With r2SCAN+rVV10, we obtain for Cd3SeTe2 [P-3m1] a formation energy from the elements of -0.46 eV per atom. Calculations on TaNi6As [#123] with PBEsol yield a formation energy from the elements of -0.28 eV per atom. Calculations on BaBi2Se6 [#162] with LDA (remark: doubtful: it includes the strain energy of another functional's geometry) yield a formation energy from the elements of -0.41 eV per atom. With OFR2, we obtain for SnV2S6 [C2/m] (spins ferromagnetic) (remark: doubtful: it includes the strain energy of another functional's geometry) a formation energy from the elements of -0.79 eV per atom. With r2SCAN, we obtain for Ba4C2N4Br2ICl [#1] a formation energy from the elements of -1.71 eV per atom. Calculations on Sc4In3N7 [I4/mmm] (I4/mmm order with 38% unlike pairs) with HSE06 yield a formation energy from the elements of -1.09 eV per atom. With LAK, we obtain for Ti2NbGa2 [P4/mbm] (remark: doubtful: it includes the strain energy of another functional's geometry) a formation energy from the elements of -0.41 eV per atom. With MACE-MPA-0 (machine-learned potential), we obtain for CsRbPdC2 [#156] a formation energy from the elements of -0.03 eV per atom. Calculations on Ag3AuIn8 [#87] with r2SCAN+SOC (remark: doubtful: it includes the strain energy of another functional's geometry) yield a formation energy from the elements of -0.08 eV per atom. With r2SCAN, we obtain for Ti6C5O [#12] a formation energy from the elements of -1.40 eV per atom. With PET-OMat-S (machine-learned potential), we obtain for W5Co2Ni5 [#12] a formation energy from the elements of 0.07 eV per atom. Calculations on ZrPtAl [#189] with r2SCAN (remark: doubtful: it relaxed to a cell whose proportions differ from the given one's by over 8%) yield a formation energy from the elements of -1.15 eV per atom. Calculations on Ti4ZrC2Se [P-6m2] with PBEsol yield a formation energy from the elements of -0.82 eV per atom. Calculations on Ti3Ru2Tl3 [#189] with MACE-MPA-0 (machine-learned potential) yield a formation energy from the elements of -0.11 eV per atom. With r2SCAN, we obtain for Ti2V2C3 [#160] a formation energy from the elements of -0.73 eV per atom. Calculations on ScSnN2 [#123] with TM yield a formation energy from the elements of -0.73 eV per atom. Calculations on Hf4TeSe3 [#9] (Cc chemical order, 38% hetero-pairs) with r2SCAN yield a formation energy from the elements of -1.14 eV per atom. Calculations on Rh4Cu3Ag2 [#44] with r2SCAN (remark: doubtful: it includes the strain energy of another functional's geometry) yield a formation energy from the elements of 0.19 eV per atom. Calculations on C8H7BrO2 [P-1] with LDA (remark: doubtful: it includes the strain energy of another functional's geometry) yield a formation energy from the elements of -0.31 eV per atom. With N12, we obtain for Pd6PbSb [#123] a formation energy from the elements of -0.42 eV per atom. With HSE06, we obtain for LaAuZnAs2 [#156] a formation energy from the elements of -0.83 eV per atom. Calculations on CsK2Cl3 [#164] with PET-MAD-S 1.6+D3(BJ) (machine-learned potential) yield a formation energy from the elements of -2.31 eV per atom. With PBEsol, we obtain for In4AlSb4As [R3m] a formation energy from the elements of -0.09 eV per atom. With HSE06, we obtain for Rb2CdGeSe4 [I-4] (I-4 order with 33% unlike pairs) a formation energy from the elements of -0.80 eV per atom. Calculations on La6Co2Mn [#162] with SevenNet-0 (machine-learned potential) yield a formation energy from the elements of 0.09 eV per atom. Calculations on IrNi3Cu6Al2 [#156] with r2SCAN yield a formation energy from the elements of -0.12 eV per atom. Calculations on Ti4CdAg [#59] with AM05 (remark: doubtful: it includes the strain energy of another functional's geometry) yield a formation energy from the elements of -0.08 eV per atom. Calculations on Mo3IrPtAl3 [#143] (P3 chemical order, 50% hetero-pairs) with MACE-MPA-0 (machine-learned potential) yield a formation energy from the elements of -0.30 eV per atom. Calculations on Ti2S3Te [#156] with vdW-DF3-opt2 yield a formation energy from the elements of -1.31 eV per atom. Calculations on Mo2TiCrN4 [#74] with PBEsol yield a formation energy from the elements of -0.79 eV per atom. With PBEsol, we obtain for ZrAgZn2 [#225] a formation energy from the elements of -0.20 eV per atom. Calculations on ZrVTi2Si4 [Pmmm] with r2SCAN+rVV10 (remark: doubtful: it includes the strain energy of another functional's geometry) yield a formation energy from the elements of -0.45 eV per atom.